Pb7SSe5Te in R3m; r²SCAN (remark: doubtful); electron band mass 0.16 m_0
HfOsIrAl in F-43m; r²SCAN (remark: doubtful); electron band mass 0.40 m_0
ordered ZnSe0.5Te0.5 in P3m1; TASK; electron band mass 0.18 m_0
CuAl3As2S2 in P-4m2; LDA; electron band mass 0.21 m_0
RbHgBiBr3Cl3 in P1; r²SCAN; electron band mass 0.94 m_0
Tl2GeCl5Br in I4mm; GGA-PBEsol; electron band mass 0.38 m_0
In2GaAl2P5 in I-4m2; GGA-PBEsol (remark: doubtful); electron band mass 0.26 m_0
ordered Mg0.5Zn0.5S0.25Te0.5Se0.25 in Pm; r²SCAN; electron band mass 0.18 m_0